Formula & System & Theory & Remark & Result \\
\hline
TaI$_{5}$* → TaI$_{4}$* + I* step on Si-terminated TaSi$_{2}$(10$\bar{1}$2) at a CH$_{3}$ precoverage of 6.5 nm⁻² & A = 1.53 nm² & rev-vdW-DF2 & this method missed its lab check on clean surfaces' barriers; the surface itself rearranges; an adsorbed state may be short-lived & intrinsic activation energy of the surface step, from the adsorbed reactant 0.28 eV \\
the reaction CHCCHCCH* → CHCCHCC* + H* on Ir(100) & - & RPBE//rev-vdW-DF2 & - & intrinsic activation energy of the surface step, from the adsorbed reactant 1.03 eV \\
CH$_{3}$CH(CH$_{3}$)OH(a) → CH$_{3}$CH(CH$_{2}$)OH(a) + H(a) on the Mo(110) surface with a preadsorbed fluorine density of 10.7 atoms/nm² & A = 1.12 nm² & r2SCAN+rVV10//rev-vdW-DF2 & the same calculation in rev-vdW-DF2 missed its lab check on clean surfaces' barriers; the layer has a lower arrangement that the search missed; the layer rearranges into a higher form than its reference, and a lower one may exist & intrinsic activation energy of the surface step, from the adsorbed reactant 1.21 eV; coverage-induced shift of the transition-state energy from its clean-surface value, both relative to the gas phase 0.17 eV \\
the reaction Hf(N(CH3)2)2(NH3)* → Hf(HN(CH3)2)(N(CH3)2)(NH2)* on Hf/N-terminated HfN(100) & - & rev-vdW-DF2 & this method missed its lab check; further bonds break past the saddle & intrinsic activation energy of the surface step, from the adsorbed reactant 0.97 eV \\
reaction Al(CH3CH(CH2)CH3)2(Me-amd)* → Al(CH3CH(CH2)CH3)(Me-amd)* + CH3CH(CH2)CH3* on Al/Cu-terminated η2-CuAl(001) (axes b < c < a) & Me-amd: N,N'-dimethylacetamidinate & RPBE//rev-vdW-DF2 & the reactant is unbound in this method, so this means little & intrinsic activation energy of the surface step, from the adsorbed reactant 0.41 eV \\
HCOOH(a) → COOH(a) + H(a) on the Ru(0001) surface with a preadsorbed fluorine density of 11.8 atoms/nm² & A = 1.02 nm² & rev-vdW-DF2 & this method missed its lab check on clean surfaces' barriers & intrinsic activation energy of the surface step, from the adsorbed reactant 1.55 eV; E$_{TS}$ − E(separately adsorbed products) 0.55 eV; coverage-induced shift of the transition-state energy from its clean-surface value, both relative to the gas phase 0.82 eV \\
AlI$_{3}$* → AlI$_{2}$* + I* on a NiAl(110) slab (Al/Ni-terminated) with a preadsorbed Cp coverage of 3.7 nm⁻² & A = 1.64 nm² & RPBE//rev-vdW-DF2 & an adsorbed state may be short-lived; it may split as it lands; the barrier may be too high, as the path starts above the reactants' lowest state; the saddle has no imaginary mode on a rigid slab & intrinsic activation energy of the surface step, from the adsorbed reactant 1.85 eV \\
surface reaction SiCl$_{2}$F_ads → SiClF_ads + Cl_ads on CoSi$_{2}$(110), Co/Si termination & - & r2SCAN+rVV10//rev-vdW-DF2 & the same calculation in rev-vdW-DF2 missed its lab check & intrinsic activation energy of the surface step, from the adsorbed reactant 0.12 eV \\